Relaxed structures from a DFT study of one impact of a neutral 25 eV Xe atom on Si0.5Ge0.5(100)-(2×1), with one Cl on each dimer atom; incident along the normal, aimed at a point 0.1 Å from the highest Si atom, on a line that passes 0.64 Å from Cl 1.9 Å above the top and 0.10 Å from Si at the top

They can include metastable forms, forms that only their symmetry keeps from distorting, and reference structures, such as a clean host or a free molecule. Many lattices were held, and may come from another functional. Learned potentials proposed many of the starting structures, and made any amorphous part.

A slab after an impact (16 Cl, 56 Ge, 32 H and 56 Si atoms), relaxed in r2SCAN with the first 64 atoms held:
160
Lattice="11.0667 11.0667 0 -11.0667 11.0667 0 0 0 25.2" pbc="T T F"
H -0.812 1.961 2.027
H 0.814 3.579 2.035
H -3.577 4.716 2.039
H 1.926 4.693 2.019
H -1.945 6.337 2.039
H 3.593 6.367 2
H -6.345 7.495 2.027
H -0.819 7.492 2.04
H 4.722 7.495 2.027
H -4.719 9.117 2.04
H 0.82 9.111 2.042
H 6.348 9.117 2.04
H -9.136 10.231 2.012
H -3.603 10.232 2.009
H 1.931 10.231 2.012
H 7.464 10.232 2.009
H -7.471 11.91 2.008
H -1.937 11.904 2.006
H 3.596 11.91 2.008
H 9.13 11.904 2.006
H -6.362 12.985 2.013
H -0.812 13.028 2.027
H 4.704 12.985 2.013
H 0.814 14.645 2.035
H -4.697 14.669 2.013
H 6.37 14.669 2.013
H -3.577 15.783 2.039
H 1.926 15.76 2.019
H -1.945 17.403 2.039
H 3.593 17.434 2
H -0.819 18.559 2.04
H 0.82 20.177 2.042
Si 0 2.767 2.954
Si -2.767 5.533 2.954
Ge 2.767 5.533 2.954
Si -5.533 8.3 2.954
Si 0 8.3 2.954
Si 5.533 8.3 2.954
Ge -8.3 11.067 2.954
Ge -2.767 11.067 2.954
Ge 2.767 11.067 2.954
Ge 8.3 11.067 2.954
Ge -5.533 13.833 2.954
Si 0 13.833 2.954
Ge 5.533 13.833 2.954
Si -2.767 16.6 2.954
Ge 2.767 16.6 2.954
Si 0 19.367 2.954
Si 1.383 1.383 4.337
Ge -1.383 4.15 4.337
Si 4.15 4.15 4.337
Si -4.15 6.917 4.337
Si 1.383 6.917 4.337
Si 6.917 6.917 4.337
Ge -6.917 9.683 4.337
Ge -1.383 9.683 4.337
Ge 4.15 9.683 4.337
Ge 9.683 9.683 4.337
Ge -4.15 12.45 4.337
Si 1.383 12.45 4.337
Ge 6.917 12.45 4.337
Ge -1.383 15.217 4.337
Si 4.15 15.217 4.337
Si 1.383 17.983 4.337
Si 2.23 14.372 5.163
Si 0.582 16.051 5.378
Si 2.702 2.826 5.671
Si 0.02 5.542 5.693
Ge 5.527 5.548 5.734
Si -2.842 8.332 5.696
Ge 2.732 8.301 5.739
Si 5.63 10.963 5.694
Si -5.557 11.085 5.719
Si -2.666 19.22 5.743
Ge -0.019 0.057 5.773
Ge -2.758 2.764 5.782
Ge -0.024 11.17 5.802
Ge -2.769 13.86 5.822
Ge 5.482 16.624 5.756
Ge 2.699 19.379 5.764
Ge -1.431 6.936 6.982
Ge -6.988 12.482 7.014
Si -4.155 4.176 7.066
Si 1.324 4.16 7.114
Si 1.394 9.739 7.065
Si -4.138 15.304 7.145
Si 1.323 20.771 7.134
Si -1.384 1.428 7.22
Ge 4.132 6.94 7.212
Ge 6.984 9.578 7.23
Ge -4.21 9.716 7.179
Cl 2.675 13.899 7.168
Si -1.384 12.552 7.275
Ge 4.075 18.018 7.257
Ge 4.455 12.127 7.415
Ge -1.296 17.838 7.385
Si 0.492 16.038 7.663
Si -2.831 5.587 8.359
Ge -0.053 8.381 8.358
Si -8.361 11.091 8.397
Ge -5.576 13.906 8.394
Si 2.686 11.014 8.533
Ge 5.598 13.924 8.538
Si -0.021 2.818 8.557
Ge 2.665 5.543 8.584
Ge -2.776 11.127 8.648
Si -2.917 16.671 8.633
Ge -0.08 19.505 8.617
Si 5.463 8.31 8.679
Si -5.602 8.351 8.655
Ge 8.322 11.123 8.661
Si -0.148 13.962 8.745
Ge 2.593 16.722 8.767
Si -4.166 6.874 9.832
Si -9.7 12.424 9.822
Ge 4.15 4.17 9.944
Ge -1.492 4.264 9.86
Ge 1.241 7.028 9.919
Si -1.338 9.679 9.9
Si -7.048 9.816 9.895
Si 1.473 12.512 9.919
Si 6.881 6.987 10.029
Si 4.066 9.766 9.961
Ge -4.286 12.569 9.977
Ge 4.032 15.083 10.044
Si 9.618 9.699 10.071
Ge 6.823 12.482 10.077
Ge -1.616 15.287 10.133
Ge 1.296 18.226 10.176
Si -0.57 6.073 11.116
Ge -2.31 7.812 11.064
Si 0.422 10.722 11.052
Si -6.107 11.571 11.114
Ge -7.857 13.308 11.1
Si 5.897 16.208 11.083
Ge -3.381 3.406 11.187
Ge 2.154 8.929 11.154
Si -10.729 10.772 11.153
Si 4.868 11.625 11.183
Si -5.202 16.297 11.228
Ge -8.905 9.108 11.295
Ge -3.536 14.471 11.363
Si -0.212 16.796 11.373
Ge 7.954 8.627 11.561
Ge 3.093 13.353 11.6
Cl -1.49 17.994 12.618
Cl 0.825 15.733 12.785
Cl -0.174 0.364 13.033
Cl -0.083 5.586 13.042
Cl -5.615 5.745 13
Cl -5.621 11.092 13.049
Cl -0.097 11.262 12.971
Cl 5.268 5.779 13.12
Cl -2.842 8.354 13.097
Cl 5.447 11 13.077
Cl 2.694 2.72 13.153
Cl 2.531 8.458 13.235
Cl -2.858 3.101 13.272
Cl -8.394 8.743 13.367
Cl -3.101 14.007 13.434
